A neutral Pd_i center in monoclinic Ta2PdS6 (C2/m) (27-atom supercell, elemental reference states) was studied in rev-vdW-DF2, where its defect formation energy equals 0.1 eV.
orthorhombic CoNiSi2 (100) (Pmn21) (4.7 Å thick) was studied in DFT-PBE, where its surface energy equals 1.9 J/m².